Simulation summary

formula; case; functional; remark; Hf-177 isotropic HFCC [MHz]; b(¹⁷⁷Hf) in A∥ = a + 2b [MHz]
monoclinic hafnium dioxide; point defect Ruᵢ, charge +1, spin 1/2, about Ci symmetry, nucleus: Hf with 7 O at 2.04 to 2.24 Å, 7.03 Å from the atom with the most spin, mean of 2 alike; PBEsol on HSE06 geometries; "hardly checked against measurements for such a metal; the isotropic part lacks core polarization"; 2.55; 0.11